First-principles data

Compound, Space group, Theory, Result
VSe2, C2/m, r2SCAN+rVV10, magnetic moment 0.37 μB per atom
LiMg2Tl, Fm-3m, r2SCAN, states at Fermi level with spin-orbit coupling 0.23 per eV per atom
La2Mg2Co, P4/mmm, r2SCAN, shear modulus 21.5 GPa; Young's modulus 55.3 GPa; Poisson ratio 0.28; density 4.55 g/cm³; hydrostatic bulk modulus 42.6 GPa; universal anisotropy index 0.31
CaPdZn2Ge, Imm2, r2SCAN, permittivity at 633 nm (ε1) -8.3; permittivity at 633 nm (ε2) 13